compound  case  theory  remark  Zr 3d5/2 binding energy (referenced to the vacuum level of the adsorbate-free surface, calibrated to one measured line) [eV]
Ge(100)-(2×1) with the dangling bond of every dimer atom saturated by one H  Zr atom (in C9H17N2Zr; bonded to 2 N and 5 C, and to Ge of the surface) of the adsorbed product of the step Ge-H* + ZrCp(NMe2)3 → Ge-Zr(C5H5)(NMe2)2* + HNMe2, at a coverage of 0.78/nm²  PBEsol ΔSCF on r2SCAN+rVV10 geometries  its lab check passed, but had no case like this; its calibration, in a metal, may not carry over; the product may have lower forms; less sure for a transition metal in a compound  184.89
hydroxylated monoclinic ZrO₂ (1̄11) facet with 4.5 μ-OH groups per nm²  surface Zr atom (bonded to 6 O and H; 1.3 Å below the adsorbate-free surface's top heavy atom) beside intact adsorbed SiH2Cl2, at a coverage of 0.75/nm²  r2SCAN ΔSCF on r2SCAN+rVV10 geometries  its lab check passed, but had no case like this; its calibration, in a metal, may not carry over; at best metastable, as a reacted form is lower; a bond of the surface opens; less sure for a transition metal in a compound  186.35
surface-hydroxylated (0001) α-Al₂O₃ (areal density of bridging OH = 15.3 nm⁻²)  Zr atom (in a molecule with no bond to the surface; bonded to 3 N and 5 C) of intact adsorbed ZrCp(NMe2)3, at a coverage of 0.73/nm²  PBEsol ΔSCF on r2SCAN+rVV10 geometries  its lab check passed, but had no case like this; its calibration, in a metal, may not carry over; less sure for a transition metal in a compound  184.32